formula; symmetry; case; functional; remark; result
TaNbW6S12Se4; Imm2, orthorhombic; -; GFN1-xTB (tight binding); -; DOS within ~0.4 eV of EF 0.342 states/eV per atom
BaPtIn3; P4/nmm; neutral In interstitial, 30-atom cell; rMS-RPBEl; -; DOS within ~0.4 eV of EF 0.465 states/eV per atom
Hf2Zr3NbN6; P4mm, tetragonal; N-site C (next to 1 Hf and 5 Zr), dopant: C, 16.7%; LDA; -; DOS within ~0.4 eV of EF 0.292 states/eV per atom
Zr2CoNi3Si4; P-4m2, tetragonal; neutral Co on the Zr site, simulation box of 40 atoms; r2SCAN; -; "DOS within ~0.4 eV of EF 0.363 states/eV per atom; spin polarization near the Fermi level 10.19 %; net magnetic moment of the simulation cell (spin only) 6.237 Bohr magnetons; largest local magnetic moment (spin contribution) 2.021 Bohr magnetons"
VCo9Al2; P4/mmm; neutral Al-on-V antisite, 48-atom cell; PBEsol; doubtful; "DOS within ~0.4 eV of EF 1.423 states/eV per atom; largest local magnetic moment (spin contribution) 1.290 Bohr magnetons"
tetragonal Nb4N3; -; Nb-site Cd (5-fold site), 1 out of 20; PBEsol; -; DOS within ~0.4 eV of EF 0.404 states/eV per atom
Sr2IrNi3Sn4; P-4m2; Pd substituting for Ni (4-fold site), 1 in 12; HSE06; -; DOS within ~0.4 eV of EF 0.442 states/eV per atom
W4MoN5; P-6m2; -; PBEsol; -; DOS within ~0.4 eV of EF 0.531 states/eV per atom
CaScAu4Al2; R-3m, rhombohedral; neutral Au vacancy (10-fold site), simulation box of 32 atoms; rev-vdW-DF2; -; DOS within ~0.4 eV of EF 0.426 states/eV per atom
ZrSb; Cmcm, orthorhombic; -; r²SCAN+D3(BJ)-ATM; -; DOS within ~0.4 eV of EF 0.571 states/eV per atom
Ca2Ag4ZnGa3; P-4m2, tetragonal; -; LDA; -; DOS within ~0.4 eV of EF 0.464 states/eV per atom
Au13Cu3; Amm2, orthorhombic; neutral Au vacancy (site 2 of 7), simulation box of 32 atoms; r²SCAN+SOC; -; DOS within ~0.4 eV of EF 0.273 states/eV per atom
NbW3S6Se2; P-6m2, hexagonal; neutral Se vacancy, simulation box of 36 atoms; HSE06; -; DOS within ~0.4 eV of EF 0.150 states/eV per atom
Ta4Nb3C7; R-3m, rhombohedral; -; PBEsol; -; DOS within ~0.4 eV of EF 0.335 states/eV per atom
Ca5Ge3; I4/mcm, tetragonal; -; r2SCAN; doubtful: the average over energy may be far from the value at the Fermi level itself, and can even change the other way; DOS within ~0.4 eV of EF 0.472 states/eV per atom
NpGe3; P4/mmm; -; LDA+U; -; "DOS within ~0.4 eV of EF 0.492 states/eV per atom; largest local magnetic moment (spin contribution) 3.712 Bohr magnetons"
Ge6Si5C; Pm, monoclinic; Ge-site As (site 2 of 6), 1 out of 12; HSE06; -; DOS within ~0.4 eV of EF 0.104 states/eV per atom
Ba2NdCu2NbO8; P4/mmm, tetragonal; Ba-site Sr, 1 out of 4; SOGGA; -; "DOS within ~0.4 eV of EF 0.496 states/eV per atom; spin polarization near the Fermi level 73.75 %; net magnetic moment of the simulation cell (spin only) 5.144 Bohr magnetons; largest local magnetic moment (spin contribution) 2.650 Bohr magnetons"
TaWSSe3; P-6m2; -; r²SCAN+SOC; -; DOS within ~0.4 eV of EF 0.360 states/eV per atom
hexagonal TaB2; -; B-site Te, 1 out of 16; vdW-DF3-opt1; -; DOS within ~0.4 eV of EF 0.359 states/eV per atom
Sc6As2Te3Se; P-1, triclinic; Te-site Cl (site 1 of 2), 1 out of 9; BEEF-vdW; -; DOS within ~0.4 eV of EF 0.555 states/eV per atom
Cu2GeTe3; P1, triclinic; neutral Ge vacancy (site 1 of 4), simulation box of 24 atoms; LDA; -; DOS within ~0.4 eV of EF 0.452 states/eV per atom
Sr4Ag; Pm-3m, cubic; -; BEEF-vdW; -; DOS within ~0.4 eV of EF 1.062 states/eV per atom
Hf3Zr3B3N2; Cm; -; r2SCAN; -; "DOS within ~0.4 eV of EF 0.350 states/eV per atom; Zr6B3N2–Hf6B3N2 mixing energy (C2/m endmembers as reference) 3.355 meV per atom"